Simulation summary

formula  system  theory  remark  lower bound on the uptake rate on Cu(111) relative to that on HfO2 at 250 °C, as log10  lower bound on the uptake rate on Cu(111) relative to that on HfO2 at 350 °C, as log10  maximum log10 ratio of uptake rates, Cu(111) over HfO2, at 250 °C (upper bound)  maximum log10 ratio of uptake rates, Cu(111) over HfO2, at 350 °C (upper bound)
bare Cu(111) surface relative to amorphous HfO2 with 6.7 OH nm⁻²  initial uptake of tetrakis(tert-butoxo)hafnium after the inhibitor 3-hexyne (100 Pa; a full layer wherever it stays), precursor pressure at the surface 10 Pa  transition-state theory on optB88-vdW//r²SCAN+rVV10 (no better than guessing on published processes)  r2SCAN+rVV10 missed its lab check on sticking probabilities; first steps on ideal surfaces, not a film's selectivity; one patch of a glass that a learned potential made; the limits are for a further step that takes 1 s or no time; this approach missed its lab check on selectivity; uptake on Cu(111) is rough  -4.0  -6.5  -1.0  -2.1